DFT results

Compound & Case & Method & Remark & ΔE‡ from the separately adsorbed reactants [eV] \\
\hline
the reaction cyclo[C(CH2CH3)CH(O)CHCHCHCH]* + O* → cyclo[C(CH2CH2)CH(O)CHCHCHCH]* + OH* on Ru(10-15) & - & optB88-vdW//rev-vdW-DF2 & the same calculation in rev-vdW-DF2 missed its lab check & 1.70 \\
hydrogenation of the surface acac ligand to Hacac* by NH₃*, leaving NH₂*, on Mo(321) & Hacac: acetylacetone (enol), acac: acetylacetonate & optB88-vdW//rev-vdW-DF2 & the same calculation in rev-vdW-DF2 missed its lab check & 0.89 \\
elementary step CH₃OH* + F* → CH₃O* + HF* on Ir(111) & - & optB88-vdW//rev-vdW-DF2 & the same calculation in rev-vdW-DF2 missed its lab check; a lower minimum lies just before the saddle; the top lies below the separated reactants or products & 0.22 \\
cyclo[CH(O)CH₂CH₂CHCHCH₂CH₂CH]_ad + O_ad → cyclo[CCH₂CH₂CH(O)CHCH₂CH₂CH]_ad + OH_ad on the (111) surface of Rh & - & r2SCAN+rVV10//rev-vdW-DF2 & the same calculation in rev-vdW-DF2 missed its lab check; the slab's lower magnetic state isn't used & 1.22 \\